Calculated properties

rev-vdW-DF2 gives Al₂NP [Pmma] (remark: doubtful: the cells may differ in a second way, such as a distortion that only some of them made, so their differences needn't come from the stated change) a CBM effective mass of 0.16 m₀.
BEEF-vdW predicts that Nb₂Ru₃IrCo₂ [Pmm2] (pressurized to 15 GPa) has a mean atomic volume of 13.3 A^3/atom.
DFT-r2SCAN predicts that Ta2Cr3C2N3 [P3m1] (-1.5% biaxial strain in the (0001) plane) has an electronic DOS in a window of about ±0.2 eV centered on the Fermi energy of 0.228 states/eV per atom, a ΔE vs. the undeformed cell of 10.26 meV per atom and a direction-averaged in-plane stress σ_ip (positive for tension) of -11.73 GPa.
ωB97X predicts that BaTiAs₂O₈ [P3̄] (+4.5% (0001) biaxial strain) has a theoretical direct gap E_g,dir of 9.485 eV.
PET-OMat-S (machine-learned potential) gives Hf₅Fe₄Cu [P4/mmm] a mean atomic volume of 15.7 A^3/atom.
DFT-r2SCAN gives AuRhSe₂ [P6₃/mmc] a mean atomic volume of 22.0 A^3/atom.
PET-OMat-S (machine-learned potential) gives Cr₂Ir₃Pt₃ [Fmmm] a formation energy per atom of -0.17 eV per atom.
vdW-DF-C09 gives Mg₄RhPd₂Ag [R3̄m] (+3% biaxial strain parallel to (0001), zero out-of-plane strain) an electronic DOS in a window of about ±0.2 eV centered on the Fermi energy of 0.424 states/eV per atom.
WC predicts that Cd₆S₂SeTe₃ [Cm] (remark: doubtful: the gap is so narrow that the bands may be inverted) has a harmonic mean of the directional hole effective masses of 0.110 m₀.
DFT-PBEsol gives AuVF₆ [R3̄] a CBM effective mass of 3.00 m₀.
DFT-PBEsol gives NaInHfF₆ [P312] a theoretical direct gap E_g,dir of 4.163 eV.
rVV10 gives fcc Ar [Fm-3m] (+1.6% biaxial strain in the (111) plane) a mean atomic volume of 34.9 A^3/atom.